compound, case, functional, remark, Bader charge of Ti with the core hole (hole charge included) [e]
bare anatase-phase TiO2 (101) substrate, "surface Ti atom (bonded to 5 O, and to O of the adsorbate; 0.6 Å below the adsorbate-free surface's top heavy atom) beside intact adsorbed AlMe2(OiPr), coverage 0.86 per nm²", r2SCAN on r2SCAN+rVV10 geometries, "less sure, as electrons probably drifted into a level that the hole pulls down", 2.09